formula	symmetry	system	method	remark	result
pristine Mo(110) surface	-	reaction AlMe* → Al* + Me* (further dissociation; following AlMe3 → AlMe2* + Me* and then AlMe2* → AlMe* + Me*; the grafted Al is bonded to four Mo of the surface), 1.12 nm² cell	rev-vdW-DF2//r²SCAN+rVV10	not checked against measurements	ΔE_r (product at best site found) -0.10 eV
indium gallium zinc oxide (ZnInGaO₄)	R3m	Co_{Zn} center	DFT (r2SCAN)	-	closest cobalt–oxygen distance, charge state +2 1.84 Å; magnitude of the Co displacement from its lattice site for defect charge +2 0.02 Å; closest cobalt–oxygen distance, charge state +1 1.88 Å; magnitude of the Co displacement from its lattice site for defect charge +1 0.10 Å; closest cobalt–oxygen distance, charge state 0 1.99 Å; magnitude of the Co displacement from its lattice site for defect charge 0 0.07 Å
non-crystalline Ga₂O₃	-	O atom (bonded to 3 Ga; 2.80 Å from the defect) at an O vacancy holding one H (charge +1; as H on metal; the missing O was bonded to 3 Ga; nearest metals Ga at 1.7 Å, Ga at 1.9 Å, Ga at 2.1 Å, Ga at 3.3 Å and Ga at 3.4 Å)	DFT (r2SCAN)	not checked against measurements; a learned potential made the glass; without the cell's charged background, about 0.2 eV higher per unit of positive charge; with the core hole its sign may differ	initial-state ΔBE(O 1s) vs. the O mean in the defect-free film 0.50 eV; change in the atom's initial-state O 1s binding energy on introducing the defect 0.42 eV
the gas-phase reaction Co(dmamp)2 → Co(dmamp) + dmamp	-	dmamp: 1-dimethylamino-2-methyl-2-propoxo	PBE0-D3(BJ)	-	interatomic distance from cobalt to the oxygen atom of the leaving ligand in the reactant 1.816 Å; interatomic distance from cobalt to the nitrogen atom of the leaving ligand in the reactant 1.968 Å; summed Wiberg-Mayer bond order to the departing ligand 0.87; Bader charge of the leaving ligand in the reactant -0.53 e; ΔE_elec for dissociation into unrelaxed fragments 522 kJ/mol